gas-phase reaction BMe2(NEtMe) → BMe(NEtMe) + Me by PBE0-D3(BJ) => B-C bond distance to the departing ligand in the reactant complex 1.586 angstrom, Wiberg-Mayer bond order to the leaving group (total) 0.99, relaxed force constant of the bond that breaks 351 N/m, total Bader charge of the departing ligand in the reactant complex -0.67 e, De (frozen fragment geometries) 480 kJ/mol
the gas-phase reaction BMe2Et → BMeEt + Me by PBE0-D3(BJ) => B-C bond distance to the departing ligand in the reactant complex 1.568 angstrom, Wiberg-Mayer bond order to the leaving group (total) 1.03, relaxed force constant of the bond that breaks 366 N/m, total Bader charge of the departing ligand in the reactant complex -0.67 e, De (frozen fragment geometries) 487 kJ/mol
the gas-phase reaction BMe2(OtBu) → BMe(OtBu) + Me by PBE0-D3(BJ) => B-C bond distance to the departing ligand in the reactant complex 1.580 angstrom, Wiberg-Mayer bond order to the leaving group (total) 0.99, relaxed force constant of the bond that breaks 348 N/m, total Bader charge of the departing ligand in the reactant complex -0.67 e, De (frozen fragment geometries) 473 kJ/mol
the gas-phase reaction BMe2(CH2Ph) → BMe2 + CH2Ph by PBE0-D3(BJ) => B-C bond distance to the departing ligand in the reactant complex 1.581 angstrom, Wiberg-Mayer bond order to the leaving group (total) 0.98, relaxed force constant of the bond that breaks 341 N/m, total Bader charge of the departing ligand in the reactant complex -0.67 e, De (frozen fragment geometries) 446 kJ/mol
gas-phase reaction B(iBu)Cl2 → BCl2 + iBu by PBE0-D3(BJ) => B-C bond distance to the departing ligand in the reactant complex 1.555 angstrom, Wiberg-Mayer bond order to the leaving group (total) 1.02, relaxed force constant of the bond that breaks 382 N/m, total Bader charge of the departing ligand in the reactant complex -0.60 e, De (frozen fragment geometries) 479 kJ/mol
gas-phase reaction BMe2(vinyl) → BMe2 + vinyl by PBE0-D3(BJ) => B-C bond distance to the departing ligand in the reactant complex 1.558 angstrom, Wiberg-Mayer bond order to the leaving group (total) 1.03, relaxed force constant of the bond that breaks 389 N/m, total Bader charge of the departing ligand in the reactant complex -0.68 e, De (frozen fragment geometries) 511 kJ/mol
gas-phase reaction BCl3(C2H4) → BCl3 + C2H4 by PBE0-D3(BJ) (remark: a ligand is only loosely held) => B-C bond distance to the departing ligand in the reactant complex 3.428 angstrom, Wiberg-Mayer bond order to the leaving group (total) 0.00, total Bader charge of the departing ligand in the reactant complex 0.01 e, De (frozen fragment geometries) 13 kJ/mol
gas-phase reaction BMe2Ph → BMe2 + Ph by PBE0-D3(BJ) => B-C bond distance to the departing ligand in the reactant complex 1.563 angstrom, Wiberg-Mayer bond order to the leaving group (total) 1.02, relaxed force constant of the bond that breaks 382 N/m, total Bader charge of the departing ligand in the reactant complex -0.67 e, De (frozen fragment geometries) 512 kJ/mol